{"formula": "Ba3ErMn2O9", "sg": "P63/mmc", "case": "(10-13) surface", "xc": "r²SCAN", "specific surface energy [J/m^2]": 1.12}